formula & case & theory & remark & net Bader charge on the molecule [e] & intramolecular bond length [Å] & maximum atomic displacement of the glass [Å] & strain energy of the glass network [eV] & deformation energy E$_{def}$ remaining after guest removal [eV] \\
\hline
amorphous phase of Al$_3$O$_3$N & one N2 molecule, at rest in the lowest-energy site of one cell, centered 1.58 Å from the nearest atom of the pristine glass, shortest contact N–Al 2.13 Å & r²SCAN+rVV10 & a learned potential made the glass; bonds of the glass change; for the intact gas, which may also react with the glass & -0.19 & 1.112 & 1.42 & 0.86 & 0.47 \\